{"formula": "LiFe3Al4", "sg": "I4/mmm", "xc": "PBEsol", "largest atomic moment [μB]": 0.74, "magnetisation [T]": 0.08, "size of the spin polarisation at Fermi level [%]": 52}
{"formula": "ZrGaO4", "sg": "C2/m", "xc": "r2SCAN", "largest atomic moment [μB]": 0.56, "magnetisation [T]": 0.00, "lead of parallel spins over the best other order [meV per magnetic atom]": -10}
{"formula": "SnRuFeMn", "sg": "I-4m2", "xc": "r2SCAN", "largest atomic moment [μB]": 3.72, "magnetisation [T]": 0.00, "size of the spin polarisation at Fermi level [%]": 0.00, "lead of parallel spins over the best other order [meV per magnetic atom]": -73}
{"formula": "Ru2MgO5", "sg": "P21/c", "xc": "r2SCAN", "largest atomic moment [μB]": 0.94}
{"formula": "Fe2V2C3", "sg": "C2/m", "xc": "r2SCAN", "largest atomic moment [μB]": 2.15, "magnetisation [T]": 0.00, "size of the spin polarisation at Fermi level [%]": 0.00, "lead of parallel spins over the best other order [meV per magnetic atom]": -105}
{"formula": "Ga2MnSrO6", "sg": "C2/c", "xc": "r2SCAN+U", "remark": "the magnetic order is undecided", "largest atomic moment [μB]": 2.64, "magnetisation [T]": 0.27, "lead of parallel spins over the best other order [meV per magnetic atom]": 0.0}
{"formula": "Al4ZnMnTi2", "sg": "P4/mmm", "xc": "PBEsol", "largest atomic moment [μB]": 1.62, "magnetisation [T]": 0.00, "size of the spin polarisation at Fermi level [%]": 0.00, "lead of parallel spins over the best other order [meV per magnetic atom]": -11}
{"formula": "TaCuF8", "sg": "Cmcm", "xc": "r2SCAN+rVV10", "remark": "the magnetic order is undecided", "largest atomic moment [μB]": 1.21, "magnetisation [T]": 0.17, "lead of parallel spins over the best other order [meV per magnetic atom]": 0.0}